Simulation summary

rhombohedral perovskite LaAlO3, F_O-H_i, defect charge 0, C1 point symmetry
functional: RPBE at r2SCAN's lattice
H–Al bond length at the defect (80-site supercell, single k-point): 1.883 angstrom
F–Al bond length at the defect (80-site supercell, single k-point): 1.913 angstrom